Computed values

w-aluminum nitride, Ni at the Al position, charge -1, spin 1, about Cs symmetry, nucleus: Ni with 4 N at 2.01 to 2.03 Å, part of the defect and with the most spin by r2SCAN on HSE06 geometries (remark: transition-metal guests' couplings missed their lab check; the orbital term is left out, and may be large) -> dipolar hyperfine parameter T for ⁶¹Ni (A∥ = A_iso + 2T) 10.2 MHz
α-alumina in R-3c, Ni interstitial, charge +3, spin 1/2, about Ci symmetry, nucleus: Ni with 6 O at 1.85 to 1.98 Å and 2 Al at 2.27 to 2.28 Å, part of the defect and with the most spin by PBEsol on HSE06 geometries (remark: transition-metal guests' couplings missed their lab check; the orbital term is left out, and may be large) -> dipolar hyperfine parameter T for ⁶¹Ni (A∥ = A_iso + 2T) -65.8 MHz
tetragonal hafnium silicate in I4_1/amd, Ni at the Hf position, charge -1, spin 3/2, about Cs symmetry, nucleus: Ni with 6 O at 1.99 to 2.13 Å, part of the defect and with the most spin by hybrid DFT (HSE06) (remark: transition-metal guests' couplings missed their lab check; the orbital term is left out, and may be large) -> dipolar hyperfine parameter T for ⁶¹Ni (A∥ = A_iso + 2T) 15.0 MHz